First-principles data

compound & case & theory & effective volume of the most weakly bound Li atom [Å3] & M_tot(cell with one Li atom removed) − M_tot(pristine cell) [Bohr magnetons] \\
\hline
antifluorite Li2Se & element: Li & DFT-r2SCAN & 0.7 & 0.00 \\